First-principles data

Mo5B6 (space group Cmmm) by DFT-r2SCAN -> stiffness coefficient c11 597 GPa, stiffness coefficient c12 201 GPa, stiffness coefficient c13 195 GPa, stiffness coefficient c22 544 GPa, stiffness coefficient c23 222 GPa, stiffness coefficient c33 546 GPa
Mg4Rh2AlSi (space group P-6m2) by DFT-r2SCAN -> density of electronic states at εF 0.34 per eV per atom
diyttrium triselenide (space group P21/m) by r2SCAN+rVV10 -> electron effective mass for density of states calculations 1.7 mₑ, Nc at 300 K 5.4e+19 cm⁻³, energy separation to the next conduction band 0.47 eV, effective hole mass 1.1 mₑ, hole DOS effective mass 2.5 mₑ, effective valence band density of states (300 K) 1e+20 cm⁻³
SrAuVTe3 (space group P21/m) by r2SCAN+rVV10 -> density of electronic states at εF 0.58 per eV per atom
Mg6Ag5Bi (space group Immm) by DFT-r2SCAN -> E_form -0.16 eV per atom
AgSb2F11 (space group I4/mcm) by r2SCAN shifted to the HSE06 gap -> direct-transition absorption onset at α = 1 × 10⁴ cm⁻¹ 4.10 eV, calculated offset of the absorption onset above the band gap 0.44 eV, direct-transition absorption onset at α = 10 × 10⁴ cm⁻¹ 5.25 eV, direct optical absorption coefficient α at λ = 589 nm 0.00 per μm, photovoltaic efficiency limit of a 0.5 μm film from direct optical transitions 0.0 %
YHfIrO6 (space group P-31c) by DFT-r2SCAN -> bulk modulus B0 161 GPa
Na3RuBr7 (space group Cm) by r2SCAN+rVV10 -> electric field gradient Vzz at Ru 18.9 ×10²¹ V/m², quadrupole asymmetry parameter for ruthenium 0.22, modulus of the ruthenium nuclear quadrupole coupling e²Qq/h 210 MHz, frequency of the uppermost Ru NQR line 62.5 MHz
TiTaAlC (space group P-6m2) by DFT-r2SCAN -> electric field gradient Vzz at Ti 1.86 ×10²¹ V/m², quadrupole asymmetry parameter for titanium 0.00, modulus of the titanium nuclear quadrupole coupling e²Qq/h 11.1 MHz, frequency of the uppermost Ti NQR line 2.38 MHz, electric field gradient Vzz at Ta 12.7 ×10²¹ V/m², quadrupole asymmetry parameter for tantalum 0.00
CaNiAl2 (space group Cmcm) by DFT-r2SCAN (remark: metallic, and in good metals electrons carry most of the heat) -> Pugh ratio (K/G) 1.36, longitudinal sound velocity 6.08 km s⁻¹, shear-wave speed cs 3.70 km s⁻¹, average elastic wave velocity vm 4.09 km s⁻¹, TD 459 K, κph,min 1.1 W m-1 K-1
Ba2TiTaO6 (space group Immm) by r2SCAN+U -> total magnetic moment per atom 0.00 μ_B/atom
K5AgO2S (space group P4/mmm) by DFT-HSE06 -> calculated band-gap energy 2.93 eV
FrK2Ag3As2 (space group R-3m) by r2SCAN+rVV10 -> valence-band hole effective mass within the ab plane 0.48 mₑ, effective hole mass along the crystallographic c axis 1.1 mₑ
Rb3Tl3CrCl8 (space group C2/m) by DFT-HSE06 -> calculated band-gap energy 3.16 eV
La3Cu2Ga9 (space group Immm) by DFT-r2SCAN -> imaginary part of the interband dielectric function at 0.5 eV 80, imaginary part of the interband dielectric function at 0.75 eV 48, imaginary part of the interband dielectric function at 1 eV 35, imaginary part of the interband dielectric function at 1.25 eV 32, imaginary part of the interband dielectric function at 1.5 eV 30, imaginary part of the interband dielectric function at 2 eV 27
plutonium disilicide (space group I41/amd) by DFT-r2SCAN -> E_form -0.59 eV per atom